DFT results

[LDA] NiAl2Ru2 (P4/m) (remark: doubtful: it includes the strain energy of another functional's geometry): heat of formation = -0.46 eV per atom
[GGA-PBEsol] WAs2 (Cmc21): heat of formation = -0.06 eV per atom
[rVV10] ZrPtSSe3 (Pm), sheet, 1 layer: heat of formation = -0.72 eV per atom
[r²SCAN] V4Fe5Ga (P4/mmm) (remark: doubtful): heat of formation = -0.05 eV per atom
[SevenNet-0 (machine-learned potential)] Ta6Cr5Mn (Immm): heat of formation = -0.15 eV per atom
[r²SCAN] AgAlO2 (I-42d): heat of formation = -2.10 eV per atom
[r2SCAN+D3(BJ)] Ti3Nb3GeSi2 (P-62m): heat of formation = -0.72 eV per atom
[HSE06] AgSnBi (R-3m) (remark: doubtful: it includes the strain energy of another functional's geometry): heat of formation = 0.05 eV per atom
[MACE-MPA-0 (machine-learned potential)] VPt8 (I4/mmm): heat of formation = -0.28 eV per atom
[r²SCAN] La2RhPdGe4 (Amm2): heat of formation = -0.91 eV per atom
[PET-OMAD-S (machine-learned potential)] CaCu4Zn2 (I4/mmm): heat of formation = -0.13 eV per atom
[r²SCAN] Hf2Zr2N3 (C2/m): heat of formation = -1.69 eV per atom
[HSE06] CaMnF6 (Fm-3m): heat of formation = -3.08 eV per atom
[GGA-PBEsol] Ra2LuSbO6 (Fm-3m): heat of formation = -2.69 eV per atom
[BEEF-vdW] Sn2Cd6TeSSe6 (Amm2): heat of formation = -0.45 eV per atom
[r2SCAN+SOC] Hf2Ti4In2C (I4/mmm) (remark: doubtful: it includes the strain energy of another functional's geometry): heat of formation = -0.40 eV per atom
[r²SCAN] Pb5STeSe3 (Imm2): heat of formation = -0.62 eV per atom
[r2SCAN+D3(BJ)] Cu2TiTe3 (P21/m): heat of formation = -0.45 eV per atom
[r²SCAN] InAl3As2Sb2 (P3m1): heat of formation = -0.34 eV per atom
[r²SCAN] HfRuSb (F-43m): heat of formation = -0.60 eV per atom
[HSE06] In2Al2GaP4As (Imm2): heat of formation = -0.51 eV per atom
[r²SCAN] Ta4IrRuAl6 (P-3m1): heat of formation = -0.58 eV per atom
[HSE06] Mn2Ag2AsS6 (C2/m) (remark: not the ground state; doubtful: it includes the strain energy of another functional's geometry): heat of formation = -0.25 eV per atom
[GGA-PBEsol] YSc2In2N5 (I4/mmm): heat of formation = -1.10 eV per atom
[SevenNet-l3i5 (machine-learned potential)] BaPbZr2O6 (R3): heat of formation = -2.78 eV per atom
[vdW-DF3-opt2] YZn2Ga2 (I4/mmm) (remark: doubtful: it includes the strain energy of another functional's geometry): heat of formation = -0.44 eV per atom
[PET-OMat-S (machine-learned potential)] BaAgBi (P-6m2): heat of formation = -0.60 eV per atom
[LDA] Ca2Al3Ga5 (C222) (remark: doubtful: it includes the strain energy of another functional's geometry): heat of formation = -0.39 eV per atom
[rev-vdW-DF2] NiCu3 (Pmmn) (remark: doubtful: it includes the strain energy of another functional's geometry): heat of formation = 0.02 eV per atom
[MS-PBEl] Hf3ZrIr4Sn4 (Pm) (remark: doubtful: it includes the strain energy of another functional's geometry): heat of formation = -0.59 eV per atom
[GGA-PBEsol] CsPdTe (C2/m): heat of formation = -0.68 eV per atom
[r2SCAN+D3(BJ)-ATM] Ba2ZnO3 (C2/c): heat of formation = -2.50 eV per atom